The 24 Ga atoms in amorphous InGaZnO4 (cooled at 3 K/ps) (defect-free, quenched sample 7) was studied in DFT (r2SCAN) (remark: such values missed their lab check; a learned potential made the glass), where its ⁷¹Ga C_Q magnitude averaged over all sites equals 15.9 MHz, its average absolute ⁷¹Ga NQCC (C_Q) across the 17 sites bonded to 4 O atoms equals 16.1 MHz and its average absolute ⁷¹Ga NQCC (C_Q) across the 7 sites bonded to 5 O atoms equals 15.4 MHz.